Calculated properties

free-standing (001) slab of polar orthorhombic (Pca21) ZrO2 with 6 cation layers, polar axis c, with 2 × (OH⁻ added on the positive face and H⁺ added on the negative face) per 27 Å² cell, faces named by its polarization as cut by HSE06 on r2SCAN+rVV10 geometries (remark: not checked against measurements; the film left that phase as it relaxed, and what it became depends on the search; rough, as the bare film leaves this phase) -> adsorption energy ΔE_ads of H2O on the bare slab, normalized per pair of surface charges added (negative if stabilizing) -1.770 eV
a free-standing (110) film of 6 cation layers cut from tetragonal (P42/nmc) Hf0.5Zr0.5O2, indexed on a 3.6 × 3.6 × 5.2 Å cell, Hf and Zr in alternate planes, with 2 NH3 taken up on each face per 26 Å² cell by PBEsol on r2SCAN+rVV10 geometries (remark: not checked against measurements; the bare film is only metastable; it may have no barrier to the lower form; only metastable) -> energy of adsorption on the initially bare film, per NH3 (negative when energetically favoured) -0.875 eV